Computed values

According to HSE06, HgMgSe2 [Pmc21] (+3.6% biaxial strain in the (001) plane) has a longest distance from Hg to its first shell of neighbours of 2.717 Å and a strain normal to the (001) plane of -2.930 %.